Simulation summary

Compound  System  Method  γ_surf [J/m²]
D023 TiAl3 (100)  film 9.7 angstroms in thickness  GGA-PBE  1.68